First-principles data

crystal, space group, case, theory, theoretical min. direct gap [eV]
C4H5NO4Se, P-1, on the lattice of C4H5NO4S, r2SCAN+D3(BJ), 2.885